DFT results

[transition-state theory on optB88-vdW//r²SCAN+rVV10 (no better than guessing on published processes)] bare Ru(0001) versus methylated amorphous SiO2 (a model of SiOCH), with 2.8 Si-CH3 and 1.4 OH per nm², initial uptake of bis(ethylcyclopentadienyl)ruthenium after the inhibitor benzaldehyde (100 Pa; a layer with a one-molecule gap in each cell wherever it stays), precursor at 10 Pa (remark: r2SCAN+rVV10 missed its lab check on sticking probabilities; first steps on ideal surfaces, not a film's selectivity; one patch of a glass that a learned potential made; the limits are for a further step that takes 1 s or no time; the slab may have a lower form; this approach missed its lab check on selectivity; uptake on Ru(0001) may be too high; uptake on SiOCH is rough): lower bound on log10(r_uptake on Ru(0001) / r_uptake on SiOCH) at 150 °C = 14.4, upper limit of the log10 uptake-rate ratio Ru(0001)/SiOCH at 150 °C = 18.1